Simulation summary

Q: What does r2SCAN meta-GGA give for LaYF₆ (lanthanum yttrium fluoride) (P4₂/m, No. 84)?
A: The energy of formation is -4.4 eV/atom.

Q: What does r2SCAN meta-GGA give for Co₂MnGe (cobalt manganese germanide) (P4/mmm, No. 123)?
A: The states at the Fermi level per eV per atom of its element (Co 3d) is 0.32, the states at the Fermi level per eV per atom of its element (Mn 3d) is 0.32, the states at the Fermi level per eV per atom of its element (Ge 4s) is 0.072 and the states at the Fermi level per eV per atom of its element (Ge 4p) is 0.093.